Computed values

r2SCAN predicts that As3 Mg2 P1 Sn2 [C2] (temperature: 300) has a highest principal lattice thermal conductivity (LTC) at 300 K from an r2SCAN phonon BTE calculation of 14.08 W/m·K, an isotropic average of the lattice thermal conductivity tensor at 300 K without isotopic disorder (phonon Boltzmann equation, r2SCAN meta-GGA) of 13.05 W/m·K, a r2SCAN BTE 4ph share of heat-carrying phonon scattering at T = 300 K of 8.5 %, a mean free path above which phonons carry half of the heat at 300 K (Boltzmann transport, r²SCAN) of 214.6 nm, a κL along a at 300 K (BTE, r2SCAN) of 13.84 W/m·K and a lattice thermal conductivity along the b axis at 300 K (BTE, r2SCAN) of 12.38 W/m·K.

TASK gives Lu2 O6 W1 [P2/c] a theoretical direct–fundamental bandgap difference (TASK) of 0.00 eV.

r2SCAN gives hexagonal Laves phase ZrAl₂ an average volume per atom of 18 Å³ per atom.

r²SCAN+U gives Ga1 Mg1 O4 V1 [P4₁22] a theoretical band gap of 1.5 eV.

phonons at Γ and the response to a field (r²SCAN) gives Mg1 Te1 [F4̄3m] (temperature: 600, bands: hse06, carriers: electrons, doping: 19) an εs (AMSET input) of 7.3 and an effective polar optical phonon energy of 36 meV.

r2SCAN gives Ba1 Ga4 Sr2 [Immm] a net spin moment of 0.0 μ_B/atom.

G0W0 with spin-orbit coupling predicts that Pb3Ga3SbSi2O14 [P321] has a theoretical band gap of 4.7 eV.

r²SCAN+rVV10 predicts that Al1 Ge2 Sb1 [I4̄2d] has a net spin moment of 0.0 μ_B/atom.

r²SCANh, of the electrons alone, at long wavelengths gives jeppeite (K2Ti6O13) [C2/m] an optical birefringence of 0.232 and a refractive index (RI) of 2.121.

HSE06 predicts that Mn1 Se4 Sn1 Tl2 [I4̄2m] has a theoretical direct gap Eg^dir of 1.04 eV.

r2SCAN predicts that Ge2 Nd3 Ni2 [Pbcm] has an average volume per atom of 21 Å³ per atom.

r²SCAN+rVV10 predicts that the (001) surface plane of orthorhombic BaCl₂ has a surface energy σ of 0.4 J/m2.